Simulation summary

When MnBr2·2H2O (C2/m, No. 12) is calculated with r²SCAN+U+rVV10, the O quadrupolar coupling magnitude is 9.92 MHz, the highest nuclear quadrupole resonance frequency of oxygen is 2.80 MHz, the Vzz at the H nucleus is 3.82 ×10²¹ V/m², the H quadrupolar asymmetry parameter ηQ is 0.14, the H quadrupolar coupling magnitude is 0.264 MHz and the highest nuclear quadrupole resonance frequency of hydrogen is 0.207 MHz.
We ran r²SCAN+rVV10 on WMo3Te2Se4S2 (P3m1, No. 156) and found that its PDOS(EF) of tungsten 5d orbitals per eV per atom of W is 0.079, its PDOS(EF) of molybdenum 4d orbitals per eV per atom of Mo is 0.062, its PDOS(EF) of tellurium 5s orbitals per eV per atom of Te is 0.00, its PDOS(EF) of tellurium 5p orbitals per eV per atom of Te is 0.21, its PDOS(EF) of selenium 4p orbitals per eV per atom of Se is 0.00 and its PDOS(EF) of sulfur 3p orbitals per eV per atom of S is 0.011.
When Sc4Ir2Pd (R-3m, No. 166) is calculated with DFT (r2SCAN) (remark: metallic, and in good metals electrons carry most of the heat), the B/G is 2.55, the longitudinal speed of sound is 4.81 km/s, the transverse sound velocity is 2.44 km/s, the average sound velocity is 2.73 km/s, the TD is 306 K and the κL,min is 0.76 W m-1 K-1.
We ran r²SCAN+U on K2NaCrF6 (Fm-3m, No. 225) and found that its dE_g/dP is 23.1 meV/GPa, its theoretical derivative of the band gap with respect to ln V is -1.20 eV, its theoretical volume deformation potential of the minimum direct band gap is -1.20 eV, its d ln M/d ln V is 0.03 and its K is 52.1 GPa.